First-principles data

## AlRh2Ta (I4/mmm), (100) surface plane, 10.1-Å-thick slab
mBEEF results
surface energy per unit area: 2.46 J/m2

## IrScO4 (P2_1/c), (010) surface plane, 7.6-Å-thick slab
MS-PBEl results
WF: 5.87 eV

## VTi3C2N2 (C2/m)
PBEsol results
cell volume per atom: 9.3 Å^3/atom

## Ti2NbSi3C6 (P3m1), point defect Nb_Si⁰ (site 1 of 3), supercell size: 48 atoms
HSE06 results
density of states within about 0.4 eV of the Fermi energy: 0.234 states/eV per atom

## WMo2Cr (P4mm)
r2SCAN results
density of states within about 0.2 eV of the Fermi energy: 0.516 states/eV per atom
average v_F: 4.188 10⁵ m/s

## Hf3Ta2S2Se8 (Cm)
r²SCAN+rVV10 results
density of states within about 0.4 eV of the Fermi energy: 0.287 states/eV per atom

## ordered K0.6Na0.4I (Immm), (100) surface plane, 9.5-Å-thick slab
LDA results
ionisation energy: 5.61 eV

## MgSc2TaN4 (P2/m), W substituting for Ta, 1 in 4
HSE06 results
substitution energy: 2.36 eV

## Ga6LaCa2 (P6/mmm)
PBEsol results
wavenumber of the lowest-lying optical phonon at the Brillouin zone centre (negative if imaginary): 45.02 1/cm

## Al6Ga4P5Sb5 (P1), point defect V_Al⁰ (site 4 of 6), 40-site supercell, all Δμ = 0 relative to the elemental phases
LDA results
remark: doubtful: it includes the strain energy of another functional's geometry
energy of formation: 2.53 eV

## ordered Ge0.5Si0.5O2 (Pc), (010) surface plane, 21.2-Å-thick slab
HSE06@PBE results
calculated band gap E_g: 4.94 eV

## AlZrSr2O6 (Fm-3m), point defect Sn_Zr, site fraction 1/4
rev-vdW-DF2 results
density of states within about 0.4 eV of the Fermi energy: 0.477 states/eV per atom